According to r²SCAN molecular dynamics, a recoil event initiated on the nitrogen sublattice of gallium mononitride (P6₃mc) (wurtzite phase, primary knock-on atom with 4 Ga nearest neighbors, 192-atom simulation cell, T = 0 K, initial velocity along [-0.37 1 -0.63 0.32], 20° from the vector to a nearest neighbor, aimed 0.7 Å wide of the Ga atom 1.8 Å ahead) has a greatest kinetic energy of any other atom (after a recoil of 11.9 eV) of 3.0 eV, a greatest kinetic energy of any other atom (after a recoil of 14.3 eV) of 3.7 eV, a greatest kinetic energy of any other atom (after a recoil of 17.2 eV) of 4.4 eV, a greatest kinetic energy of any other atom (after a recoil of 20.6 eV) of 5.3 eV, a greatest kinetic energy of any other atom (after a recoil of 24.8 eV) of 6.3 eV and a greatest kinetic energy of any other atom (after a recoil of 27.1 eV) of 6.9 eV.